CaY5N6 [C2/m, no. 12] by DFT (r2SCAN) → calcium electric field gradient (Vzz) 0.26 ×10²¹ V/m², asymmetry parameter of the electric field gradient at Ca 0.63, absolute value of the nuclear quadrupole coupling constant of calcium 0.259 MHz, frequency of the uppermost Ca NQR line 0.053 MHz
TlNi2Se2 [I4/mmm, no. 139] by DFT (r2SCAN) → selenium electric field gradient (Vzz) -7.49 ×10²¹ V/m², asymmetry parameter of the electric field gradient at Se 0.00
V6Ga2P [P-62m, no. 189] by DFT (r2SCAN) → gallium electric field gradient (Vzz) 9.30 ×10²¹ V/m², asymmetry parameter of the electric field gradient at Ga 0.02, absolute value of the nuclear quadrupole coupling constant of gallium 38.5 MHz, frequency of the uppermost Ga NQR line 19.2 MHz, phosphorus electric field gradient (Vzz) -0.89 ×10²¹ V/m², asymmetry parameter of the electric field gradient at P 0.17
C20H44Li2N4 [P-1, no. 2] by r2SCAN+rVV10 → lithium electric field gradient (Vzz) 0.51 ×10²¹ V/m², asymmetry parameter of the electric field gradient at Li 0.51, absolute value of the nuclear quadrupole coupling constant of lithium 0.489 MHz, frequency of the uppermost Li NQR line 0.255 MHz